DFT results

Q: What does r2SCAN meta-GGA give for GdAuZn2 (space group Cmcm, no. 63)?
A: The site-projected magnetic moment of Gd is 7.17 μ_B.

Task: estimate the r2SCAN meta-GGA result for RbLi4Ag3Cl12 (space group Im-3, no. 204).
Answer: site-projected magnetic moment of Ag 0.25 μ_B and site-projected magnetic moment of Cl 0.09 μ_B

Task: estimate the r2SCAN meta-GGA result for NbCo5 (space group Cmmm).
Answer: site-projected magnetic moment of Nb -0.36 μ_B

Task: estimate the r2SCAN+rVV10 result for SrAuVTe3 (space group P2_1/m, no. 11).
Answer: site-projected magnetic moment of V 2.27 μ_B